Computed values

Calculations on a sheet of PbSnO2 (space group P4/nmm) (1 layer) with rev-vdW-DF2 yield a cleavage energy Ecl of 0.34 J m-2.